Simulation summary

Task: estimate the r2SCAN meta-GGA result for La4RhO7 [C2/m].
Answer: formation energy -3.19 eV per atom

Task: estimate the r2SCAN meta-GGA result for Y2Hf2O5S2 [I4/mmm].
Answer: formation energy -3.39 eV per atom

Q: What does r2SCAN meta-GGA give for CsCuHfTe3 [Cmcm]?
A: The volume is 32.6 Å³ per atom.

Q: What does r2SCANh, of the electrons alone, at long wavelengths give for ZnWO4 [P2/c]?
A: The birefringence is 0.148 and the refractive index is 2.145.
In experiments on it, the refractive index is 2.2.

Task: estimate the r2SCAN meta-GGA result for ErNi5H6 [P3m1].
Answer: formation energy -0.21 eV per atom

Task: estimate the r2SCAN meta-GGA result for lithium metaantimonate [R-3].
Answer: bulk modulus 81 GPa

Q: What does r2SCAN+rVV10 give for diindium pentatelluride [C2/m]?
A: The net magnetic moment is 0.00 μB per atom.

Q: What does an optimally tuned hybrid (PBE-based) give for monoclinic Cu2SiS3 [Cc]?
A: The tuned share of exact exchange at short range is 25.3 % and the spread of the Wannier function that it's tuned on is 3.09 Å².

Q: What does r2SCAN, with a whole hole give for Tb2CF2 [P-3m1] (element: C, hole: whole)?
A: The first inflection of the C K edge with a whole hole is 283.9 eV, the first peak of the C K edge with a whole hole is 285.6 eV, the cross-section at the first peak of the C K edge with a whole hole is 2.163 Mb and the tallest peak of the C K edge with a whole hole is 289.1 eV.

Task: estimate the r2SCAN+rVV10 result for the (010) surface of Sr2ScNbO6 [P21/c].
Answer: surface energy 1.52 J/m²

Task: estimate the r2SCAN meta-GGA result for ThHg6 [P4/mmm].
Answer: density 13.26 g/cm³, energy above competing phases 12 meV/atom, cohesive energy 1.41 eV/atom and states at Fermi level 0.44 per eV per atom

Q: What does r2SCAN meta-GGA give for Tl3MnO4 [P63]?
A: The density is 7.26 g/cm³, the energy above competing phases is -12 meV/atom and the cohesive energy is 3.83 eV/atom.

Q: What does r2SCAN meta-GGA give for tricalcium disilicate [P21/c]?
A: The bulk modulus is 93 GPa.

Q: What does Boltzmann equation in r2SCAN give for chalcopyrite CuBSe2?
A: The share of the lattice thermal conductivity that is tunnelling between modes at 300 K by the Boltzmann equation in r2SCAN is 2.64 %, the ratio of the best direction's lattice thermal conductivity to the worst's at 300 K by the Boltzmann equation in r2SCAN is 1.15, the lattice thermal conductivity in its worst direction at 300 K by the Boltzmann equation in r2SCAN is 6.92 W/(m K), the mean width of the phonons, as a share of their frequency, at 300 K by the Boltzmann equation in r2SCAN is 1.38 % and the mean lattice thermal conductivity in r2SCAN at 300 K is 7.3 W/(m K).

Q: What does r2SCAN meta-GGA give for ScCrOTe2 [P-1]?
A: The formation energy is -1.62 eV per atom.

Q: What does r2SCAN meta-GGA give for SrIn5 [P6/mmm]?
A: The resistivity at 300 K of a square wire 8 nm wide in r2SCAN is 45.5 μΩ cm.

Task: estimate the r2SCAN meta-GGA result for SrCo2Ga3 [P6/mmm].
Answer: formation energy -0.19 eV per atom

Task: estimate the r2SCAN meta-GGA result for brownmillerite-type Sr2In2O5.
Answer: net magnetic moment 0.00 μB per atom

Task: estimate the r2SCAN meta-GGA result for Sc5Co4Ag [P4/mmm].
Answer: bulk modulus 95 GPa

Q: What does HSE06 hybrid DFT give for karrooite (magnesium dititanate) [Cmcm]?
A: The formation energy is -3.15 eV per atom.
Experimentally, it has a formation enthalpy of -3.2493 eV/atom (298 K).

Task: estimate the r2SCAN+rVV10 result for CaAg3Ge [P4/nmm].
Answer: density 7.05 g/cm³, energy above competing phases 99 meV/atom, cohesive energy 3.37 eV/atom and states at Fermi level 0.37 per eV per atom

Q: What does r2SCAN meta-GGA give for the (110) surface of Ga4GeS4 [Pa-3]?
A: The surface energy is 0.75 J/m².

Task: estimate the rev-vdW-DF2 result for dinitrogen monoxide [Pnma].
Answer: formation energy 0.02 eV per atom

Task: estimate the HSE06 hybrid DFT result for Ti2GaAl [P4/mmm].
Answer: theoretical band gap 0.00 eV

Q: What does r2SCAN meta-GGA give for Cr2Ru [I4/mmm]?
A: The density is 8.72 g/cm³, the energy above competing phases is 160 meV/atom, the cohesive energy is 4.26 eV/atom and the states at Fermi level is 1.05 per eV per atom.

Q: What does HSE06 hybrid DFT give for FeAs4 [C2221] (temperature: 300)?
A: The lattice thermal conductivity in its best direction at 300 K by the Boltzmann equation in HSE06 is 17.05 W/(m K), the mean lattice thermal conductivity with one isotope of each element at 300 K by the Boltzmann equation in HSE06 is 14.79 W/(m K), the share of the heat-carrying phonons' scattering that is by four-phonon collisions at 300 K by the Boltzmann equation in HSE06 is 2.6 %, the free path beyond which half of the heat is carried at 300 K by the Boltzmann equation in HSE06 is 79.3 nm, the lattice thermal conductivity along a at 300 K by the Boltzmann equation in HSE06 is 17.05 W/(m K) and the lattice thermal conductivity along b at 300 K by the Boltzmann equation in HSE06 is 14.07 W/(m K).

Task: estimate the r2SCAN meta-GGA result for Fe2Co3Ga [P-3m1].
Answer: density 8.69 g/cm³, energy above competing phases 6 meV/atom, cohesive energy 4.62 eV/atom and states at Fermi level 0.19 per eV per atom

Q: What does HSE06 hybrid DFT give for ErSeI [Pmmn] (remark: 4f levels left out)?
A: The theoretical least direct gap is 2.99 eV and the theoretical band gap with spin-orbit coupling is 2.76 eV.

Q: What does r2SCAN meta-GGA give for Pd5InP [P4/mmm]?
A: The resistivity at 300 K of a square wire 8 nm wide in r2SCAN, with any correction for spin-orbit coupling is 34.5 μΩ cm, the Drude lifetime of the electrons at 300 K in r2SCAN, with any correction for spin-orbit coupling is 33.2 fs, the phonon-limited resistivity at 77 K by Ziman's formula in r2SCAN, with any correction for spin-orbit coupling is 2.14 μΩ cm, the plasma energy in r2SCAN, with any correction for spin-orbit coupling is 3.42 eV, the rise of the phonon-limited resistivity with temperature at 300 K is 0.362 % per K and the ratio of the highest to the lowest resistivity by direction in r2SCAN, with any correction for spin-orbit coupling is 1.60.

Q: What does r2SCAN+rVV10 give for the (0001) surface of BiSb2Te3 [P-3m1]?
A: The work function is 4.55 eV.

Q: What does r2SCAN+rVV10 give for La2ZnO4 [Pnma]?
A: The formation energy is -3.09 eV per atom.

Task: estimate the r2SCAN meta-GGA result for perovskite CaRhO3 [Pnma].
Answer: largest atomic moment 0.50 μB, magnetisation 0.21 T, size of the spin polarisation at Fermi level 100 % and lead of parallel spins over the best other order 28 meV per magnetic atom